Crystal; Space group; System; Method; Remark; Result
amorphous HfO2 surface bearing 6.7 OH groups per nm²; -; tetrakis(tert-butoxo)hafnium adsorbed, 2.39 nm² cell; transition-state theory on ωB97M-V//r2SCAN+rVV10; "not checked against measurements; one patch of a glass that a learned potential made"; "kB T² d ln k_des/dT for molecular desorption at 250 °C 2.59 eV; decadic logarithm of the molecular desorption rate constant in s⁻¹ at 150 °C -5.5; decadic logarithm of the molecular desorption rate constant in s⁻¹ at 250 °C 0.4; decadic logarithm of the molecular desorption rate constant in s⁻¹ at 350 °C 4.4; decadic logarithm of the molecular desorption rate constant in s⁻¹ at 450 °C 7.3"
alpha-quartz SiO2; P3221; interstitial Fe, net spin 3 μB at charge -1 and 2 μB at charge -2, in a metastable form at charge -1; DD-r2SCAN + one-dimensional multiphonon theory with HSE06 coupling; "a real capture probably passes through an excited state; the repulsion is overstated; such values missed their lab check badly, and real capture can be far faster"; σn (direct multiphonon, 300 K, q = -1) 2.5e-19 cm²
Al3Ge4La2; Cmce; r2SCAN structure, axes a < c < b; r2SCAN + Boltzmann transport with a constant mean free path; "this method missed its lab check; the mean Hall coefficient's sign depends on the scattering that is assumed; the bands' parts of the mean Hall coefficient nearly cancel, so unequal scattering could change even its sign; so anisotropic that a polycrystal's value can lie far from the mean"; "ordinary low-field Hall coefficient RH for B ∥ a at 295 K (negative for electrons) -5.20 ×10⁻¹⁰ m³/C; low-field Hall coefficient R0 for H ∥ b at T = 295 K 3.74 ×10⁻¹⁰ m³/C; low-field ordinary Hall coefficient RH at 295 K for B ∥ c -3.81 ×10⁻¹⁰ m³/C; orientationally averaged weak-field ordinary Hall coefficient at 295 K -1.75 ×10⁻¹⁰ m³/C"
CHOH* dissociation to HCO* + H* at the (321) surface of molybdenum; -; -; optB88-vdW//rev-vdW-DF2; not checked against measurements; ΔEr (each adsorbed species calculated separately) -1.53 eV